formula; case; theory; remark; reaction energy (each species adsorbed separately) [eV]
CH3C(O)2CHC(O)O* dissociation to CH3C(O)2CC(O)O* + H* at the (100) surface of rhodium; -; r²SCAN+rVV10//rev-vdW-DF2; not checked against measurements; 0.09
HCOOH* → CHOH* + O* on Ir(211) precovered with 1.6 hfac nm⁻²; 1.82 nm² cell, hfac: hexafluoroacetylacetonate; RPBE//rev-vdW-DF2; not checked against measurements; -0.20